Calculated properties

Formula & Symmetry & System & Method & Remark & Result \\
\hline
langasite-type La$_{3}$Ga$_{5}$ZrO$_{14}$ & - & hole carriers & r²SCAN + spin-orbit coupling & - & Seebeck coefficient α for a doping density of 1e+18/cm³ at 600 K 798 uV/K; Seebeck coefficient α for a doping density of 1e+19/cm³ at 600 K 600 uV/K; Seebeck coefficient α for a doping density of 1e+20/cm³ at 600 K 402 uV/K; Seebeck coefficient α for a doping density of 1e+21/cm³ at 600 K 203 uV/K \\
YBiTe$_{3}$ & P2$_{1}$/m & evaluated at temperature T = 300 K & r²SCAN+rVV10 & - & phonon frequency below which 50% of the heat is carried for a grain size of 100 nm 30 cm⁻¹; phonon frequency below which 90% of the heat is carried for a grain size of 100 nm 99 cm⁻¹ \\
BeGeN$_{2}$ & Pna2$_{1}$ & - & r²SCAN & - & frequency of the highest phonon mode 933 cm⁻¹; highest long-wavelength LO phonon frequency ω$_{LO}$ 933 cm⁻¹; first moment of the normalized phonon density of states 545 cm⁻¹; Debye temperature from the mean phonon frequency 1045 K; widest phononic band gap 79 cm⁻¹; ZPVE 101.4 meV atom⁻¹ \\
NaBaSbS3 & P21/c & - & r²SCAN+rVV10 and r²SCAN & - & strongest infrared line wavenumber 289 cm⁻¹; I$_{IR}$ of the strongest band 418 km/mol; summed IR intensity ΣI_IR 1758 km/mol; ω$_{LO}$,max 351 cm⁻¹ \\
CsPrHgSe3 & Cmcm & - & r²SCAN+rVV10 & - & square root of the a-axis mean-square displacement of Cs at 298 K 0.144 Å; RMS atomic displacement (Cs, b axis, 298 K) 0.135 Å; rms thermal displacement of Cs atoms parallel to c at 298 K 0.191 Å; square root of the a-axis mean-square displacement of Pr at 298 K 0.096 Å; RMS atomic displacement (Pr, b axis, 298 K) 0.133 Å; rms thermal displacement of Pr atoms parallel to c at 298 K 0.101 Å \\
YMgIn & P$\bar{6}$2m & hole carriers & HSE06 + spin-orbit coupling & - & Seebeck coefficient α for a doping density of 1e+18/cm³ at 900 K -23 uV/K; Seebeck coefficient α for a doping density of 1e+19/cm³ at 900 K -23 uV/K; Seebeck coefficient α for a doping density of 1e+20/cm³ at 900 K -19 uV/K; Seebeck coefficient α for a doping density of 1e+21/cm³ at 900 K 42 uV/K \\
HoRh3C & Pm-3m & - & r²SCAN + spin-orbit coupling & The undoped crystal's own electrons and holes change the coefficient by 10 μV/K or more up to 10²⁰ per cm³ at 300 K, up to 10²¹ at 600 K and up to 10²¹ at 900 K, and the second set's often at heavier doping and lower temperature too. Those values, of which some even have their sign reversed, hang on the overlap, and on giving electrons and holes the same relaxation time. r2SCAN can close a real gap. In the DFT code and without spin-orbit coupling, HSE06 gives these bands no gap & S (undoped, τ ∝ 1/DOS, 300 K) 12 uV/K; S (undoped, τ ∝ 1/DOS, 600 K) 31 uV/K; S (undoped, τ ∝ 1/DOS, 900 K) 25 uV/K \\
Ga7BN8 & Cm & electrons & r²SCAN + spin-orbit coupling & - & Seebeck coefficient α for a doping density of 1e+18/cm³ at 900 K -451 uV/K; Seebeck coefficient α for a doping density of 1e+19/cm³ at 900 K -258 uV/K; Seebeck coefficient α for a doping density of 1e+20/cm³ at 900 K -99 uV/K \\